Calculated properties

Calculations on CaAuZn2Sn (I4mm) with vdW-DF3-opt1 yield a DOS within ~0.2 eV of E<sub>F</sub> of 0.422 states/eV per atom.
With HSE06, we obtain for tetragonal Ti<sub>2</sub>SnCGe<sub>2</sub> (No. 119) (in the unit cell of SnSi<sub>2</sub>CGe<sub>2</sub>) a DOS within ~0.2 eV of E<sub>F</sub> of 0.298 states/eV per atom.
With r2SCAN, we obtain for cubic AgCuPtSb (No. 216) a DOS within ~0.2 eV of E<sub>F</sub> of 0.305 states/eV per atom and a mean carrier speed at the Fermi energy of 7.233 10⁵ m/s.
Calculations on Zr3TaN (Pm-3m) (on the lattice of Ti3TaN) with LDA yield a DOS within ~0.2 eV of E<sub>F</sub> of 0.480 states/eV per atom.
With revTPSS, we obtain for trigonal BiSnIn<sub>2</sub>Co (No. 156) a DOS within ~0.2 eV of E<sub>F</sub> of 0.589 states/eV per atom.
With HSE06, we obtain for Mg4PdAg (P4/mmm) a DOS within ~0.2 eV of E<sub>F</sub> of 0.307 states/eV per atom.
Calculations on orthorhombic PbHgCu<sub>2</sub>Se<sub>2</sub>Te<sub>2</sub> (No. 42) with r²SCAN+rVV10 yield a DOS within ~0.2 eV of E<sub>F</sub> of 0.257 states/eV per atom.
With SCAN+rVV10, we obtain for WC-type MoN (shear strain of +1.5% between the [1-100] and [11-20] directions) a DOS within ~0.2 eV of E<sub>F</sub> of 0.523 states/eV per atom, a mean carrier speed at the Fermi energy of 6.601 10⁵ m/s, a strain energy E<sub>s</sub> of 1.687 meV per atom and a shear stress σ<sub>s</sub> of 3.499 GPa.
With HSEsol, we obtain for tetragonal AuPdTi (No. 107) (-1% isotropic strain within the (110) plane) a DOS within ~0.2 eV of E<sub>F</sub> of 0.325 states/eV per atom, a mean carrier speed at the Fermi energy of 5.358 10⁵ m/s, a strain energy E<sub>s</sub> of 4.002 meV per atom and a mean in-plane stress σ<sub>∥</sub> (positive = tensile) of -4.288 GPa.
With PBEsol+SOC, we obtain for orthorhombic RuVO<sub>4</sub> (No. 65) (in the unit cell of TaRuO<sub>4</sub>) a DOS within ~0.2 eV of E<sub>F</sub> of 0.899 states/eV per atom, a largest atomic spin magnetic moment of 0.564 μ_B and a maximum absolute local orbital moment of 0.057 μ_B.
With WC, we obtain for CrB-type NiB a DOS within ~0.2 eV of E<sub>F</sub> of 0.290 states/eV per atom and a mean carrier speed at the Fermi energy of 4.426 10⁵ m/s.
With mBEEF, we obtain for HfNiCuIn (F-43m) a DOS within ~0.2 eV of E<sub>F</sub> of 0.393 states/eV per atom and a mean carrier speed at the Fermi energy of 4.697 10⁵ m/s.
With GAM, we obtain for rhombohedral ordered Sn<sub>0.25</sub>Si<sub>0.25</sub>Ge<sub>0.5</sub> (No. 160) (-1.5% isotropic strain within the (0001) plane) a DOS within ~0.2 eV of E<sub>F</sub> of 0.049 states/eV per atom, a strain energy E<sub>s</sub> of 5.459 meV per atom and a mean in-plane stress σ<sub>∥</sub> (positive = tensile) of -2.023 GPa.
Calculations on tetragonal SnInMn (No. 107) with r²SCAN+SOC yield a DOS within ~0.2 eV of E<sub>F</sub> of 0.479 states/eV per atom, a largest atomic spin magnetic moment of 3.776 μ_B and a maximum absolute local orbital moment of 0.016 μ_B.
Calculations on trigonal Al<sub>2</sub>Ru<sub>2</sub>Ge (No. 164) with r2SCAN yield a DOS within ~0.2 eV of E<sub>F</sub> of 0.477 states/eV per atom.
Calculations on hexagonal SnLu<sub>4</sub>C<sub>2</sub>Sb (No. 187) (in the unit cell of Sc<sub>4</sub>SnC<sub>2</sub>Sb) with BEEF-vdW yield a DOS within ~0.2 eV of E<sub>F</sub> of 0.316 states/eV per atom.
With r²SCAN+SOC, we obtain for tetragonal WFr<sub>2</sub>OCl<sub>5</sub> (No. 107) a DOS within ~0.2 eV of E<sub>F</sub> of 0.526 states/eV per atom.
With MS-PBEl, we obtain for cubic Cu<sub>3</sub>Zn (No. 225) a DOS within ~0.2 eV of E<sub>F</sub> of 0.289 states/eV per atom and a mean carrier speed at the Fermi energy of 11.78 10⁵ m/s.
With optB88-vdW, we obtain for monoclinic Co<sub>3</sub>FeCa<sub>2</sub>Si<sub>2</sub>P<sub>2</sub> (No. 5) (+2.4% isotropic strain within the (001) plane) a DOS within ~0.2 eV of E<sub>F</sub> of 0.517 states/eV per atom, a strain energy E<sub>s</sub> of 11.28 meV per atom and a mean in-plane stress σ<sub>∥</sub> (positive = tensile) of 4.683 GPa.
Calculations on cubic Pd<sub>3</sub>Zr (No. 221) with SCAN yield a DOS within ~0.2 eV of E<sub>F</sub> of 0.358 states/eV per atom and a mean carrier speed at the Fermi energy of 2.744 10⁵ m/s.
With OFR2, we obtain for orthorhombic CoTeI (No. 59) a DOS within ~0.2 eV of E<sub>F</sub> of 0.406 states/eV per atom.
Calculations on tetragonal Ta<sub>4</sub>N<sub>3</sub> (No. 139) (+0.8% strain applied along the [001] axis) with r²SCAN+SOC yield a DOS within ~0.2 eV of E<sub>F</sub> of 0.267 states/eV per atom, a strain energy E<sub>s</sub> of 1.290 meV per atom and a uniaxial stress σ (positive in tension) of 4.247 GPa.
Calculations on hexagonal ZrSe (No. 187) (in the unit cell of ZrTe) with HSE06 yield a DOS within ~0.2 eV of E<sub>F</sub> of 0.080 states/eV per atom.
Calculations on tetragonal NiLaCa (No. 107) with LDA (VWN) yield a DOS within ~0.2 eV of E<sub>F</sub> of 1.155 states/eV per atom.